Simulation summary

Crystal  System  Theory  Remark  Result
amorphous HfO2 with 6.7 OH per nm²  reaction O-H* + HfCl4 → O-HfCl3* + HCl at a full inhibitor layer of butylphosphonic acid (bound by BuPO3H2 + OH* → PC4H10O3* + H2O; 3.3 per nm²), 1.19 nm² cell, gas at 10 Pa  transition-state theory on rev-vdW-DF2//r2SCAN+rVV10  not checked against measurements; one patch of a glass that a learned potential made; the top may be a constrained point on the way into the layer; with estimated vibrations  log10 of the net turnover frequency in s⁻¹ at 150 °C, neglecting competing reactions -0.1; log10 of the net turnover frequency in s⁻¹ at 250 °C, neglecting competing reactions -0.3; log10 of the net turnover frequency in s⁻¹ at 350 °C, neglecting competing reactions -0.5
Sr-substituted ZrO$_{2}$ in the tetragonal P42/nmc structure (6.25% of cation sites, filled layer by layer in adjacent planes normal to the polar phase's c axis) with charge-balancing vacancies on 3.12% of the O sublattice  stress-free, Zr30Sr2O62 cell  r2SCAN+rVV10  this method missed its lab check; the tetragonal cell is distorted, and is tetragonal only on average  mean strain-clamped static permittivity, electronic plus ionic 31.5; lowest principal low-frequency permittivity at constant strain, electronic plus ionic 27.5; middle principal static relative permittivity at fixed strain 31.9; ε$_{max}$^S (static, largest principal value) 35.0
the reaction CH3CHCHC* → CH2CHCHC* + H* on N/Ti-terminated TiN(100)  -  rev-vdW-DF2  this method missed its lab check  activation energy (E$_{a}$) relative to the adsorbed reactant state 1.14 eV
Ge(100)(2×1) with two H atoms per dimer (one on each Ge)  etch step (*Ge)2(*GeH)GeH + HF(g) → (*Ge)2GeHF + *GeH2 (HF breaking the Ge-Ge dimer bond), 1.28 nm² cell  r2SCAN+rVV10  -  out-of-plane dipole change per cell at the transition state (relative to the surface before reaction, positive outwards) -0.15 e Å; Hirshfeld charge at the saddle point on the F atom taking part in the reaction -0.15 e; Hirshfeld charge at the saddle point on the H atom taking part in the reaction 0.09 e; change Δp in the outward component of the cell's electric dipole moment from the starting surface to the final state with products adsorbed -0.18 e Å
H adsorbed on Ni/Si-terminated NiSi(111)  axes b < a < c, 1.3 H atoms/nm², most stable site  rev-vdW-DF2  -  lowest of the three vibrational frequencies of H (host atoms fixed) 544 1/cm; middle of the three vibrational frequencies of H (host atoms fixed) 565 1/cm; ν$_{max}$(H) (highest of 3 modes, fixed host) 2037 1/cm
reaction ScCl3* + H* → ScCl2* + HCl* on Al/Sc-terminated Al3Sc(111) precovered with 10.3 H per nm²  1.16 nm² cell  harmonic transition-state theory on rev-vdW-DF2  this method missed its lab check on clean surfaces' barriers; the barrier may be far too high, as the path may not begin at the reactant's lowest pose; the layer rearranges into a higher form than its reference, and a lower one may exist; the saddle is mainly another motion than the bond's breaking; may be too fast, as any rise to the separated fragments isn't counted  log10 of the forward rate constant in site⁻¹ s⁻¹ at 200 °C and unit coverages -12.3; log10 of the forward rate constant in site⁻¹ s⁻¹ at 300 °C and unit coverages -7.5; log10 of the forward rate constant in site⁻¹ s⁻¹ at 400 °C and unit coverages -4.1
elementary step SiHCl* → SiCl* + H* on the Ni-terminated (100) surface of δ-Ni$_{2}$Si (axes b < a < c)  -  r2SCAN+rVV10//rev-vdW-DF2  not checked against measurements  ΔE$_{r}$ (each adsorbed species calculated separately) 0.31 eV
organosilicate glass (SiCOH) with one methyl group to three Si (modelled as Si30C10O55H30)  one H2O molecule  rev-vdW-DF2 on r2SCAN+rVV10 geometries  not checked against measurements; the glass is a bond-switching model; in some cells one of the path's saddles is unconfirmed, so the barrier may be too low, or a lower path may be missing  permeation energy barrier ΔE$_{perm}$ (top of the easiest pathway through the glass, with the free gas as zero), median value for 5 cells 0.07 eV; median diffusion activation energy E$_{D}$ (5 cells, maximum along the most favourable pathway through the glass, measured from the most stable site) 0.55 eV
HCl attack on a GeF$_{3}$-OGe(OH)$_{3}$ cluster representing GeO$_{2}$ with Ge–O bond rupture in aqueous medium  3 further explicit waters, etchant at 1 mol/L, its parts already together, associative path  PBE0-D3(BJ)/SMD//B3LYP-D4  this method missed its lab check; the change with temperature is unreliable  per-bond log10 TST rate (rate in s⁻¹) for 1 M preassociated etchant at T = 80 °C 9.4
aqueous conversion of [Ga(HO2)(OH)(H2O)4]⁺ (octahedral, singlet, ligand bound by 1 O, protonated at O) to [Ga(HO2)(OH)(H2O)3]⁺ (trigonal bipyramidal, singlet, ligand bound by 1 O, protonated at O)  balanced by liquid water; ligand, in any protonation state: peroxide  r2SCAN-D4/SMD//B3LYP-D4 with no outer waters  not checked against measurements  standard Gibbs energy change (ΔG°, 25 °C) 14.9 kJ mol⁻¹
gaseous Te(CF3)Cl  name: chloro(trifluoromethyl)tellurium  ωB97M-V//ωB97X-D3(BJ)  -  Te(5p) character of the attached electron's orbital at the anion's equilibrium geometry 63 %; Cl(3p) character of the attached electron's orbital at the anion's equilibrium geometry 24 %; root-mean-square (RMS) radius of the orbital occupied by the extra electron in the geometry-optimized anion 2.0 angstrom
amorphous Ga-Zn oxide (Ga:Zn = 1:1)  Zn atom (bonded to 4 O; 2.11 Å from the defect) at an O vacancy holding one H (charge -1; as H on metal; the missing O was bonded to 2 Ga and 2 Zn; nearest metals Ga at 1.3 Å, Zn at 1.8 Å, Zn at 2.1 Å, Zn at 3.2 Å and Zn at 3.4 Å)  LAK on r2SCAN geometries  such values missed their lab check; a learned potential made the glass; metals trap two of the electrons, and in HSE06 such forms are almost never as stable as charge +1  ⁶⁷Zn quadrupolar coupling constant C_Q -16.8 MHz
B(OH)$_{2}$-OSi(OH)$_{3}$ + H$_{3}$PO$_{4}$ reaction in water (B–O cleavage, borosilicate glass cluster model)  3 further explicit waters, etchant at 1 mol/L, associative path  DLPNO-CCSD(T)/CBS//B3LYP-D4 plus ωB97M-V/SMD solvation  this method missed its lab check  free energy of activation ΔG$_{act}$ (25 °C, max. rise from reactants or any prior minimum) 62.5 kJ mol⁻¹; lg(k/s⁻¹) per bond from Eyring theory at 25 °C and c(etchant) = 1 mol/L 1.8
amorphous 5:1:6 indium-gallium-zinc oxide  O atom (neighbours Zn at 1.97 Å (which has 5 O), In at 2.04 Å (6 O), In at 2.15 Å (5 O), Zn at 2.41 Å (5 O)), defect-free, quenched sample 4  r2SCAN ΔSCF  not checked against measurements; a learned potential made the glass  O 1s XPS binding energy shift vs. the mean over O atoms in the defect-free film -0.02 eV
the gas-phase reaction [InCl2(NEtMe)]2 → 2 InCl2(NEtMe)  -  a collision-limit estimate on r2SCAN-D4//PBE0-D3(BJ)  not checked against measurements  upper-limit estimate of log10(k$_{∞}$ / s⁻¹) at T = 200 °C -5.9; upper-limit estimate of log10(k$_{∞}$ / s⁻¹) at T = 300 °C -1.2; upper-limit estimate of log10(k$_{∞}$ / s⁻¹) at T = 400 °C 2.0
[Pd(OH)$_{2}$(H$_{2}$O)$_{2}$] dissolved in water  square planar, singlet  B3LYP-D4/C-PCM with no outer waters  -  O–H bond length of the H with the most positive partial charge 0.973 angstrom; zero-point vibrational energy (ZPVE) 199.0 kJ mol⁻¹; coordination number of palladium 4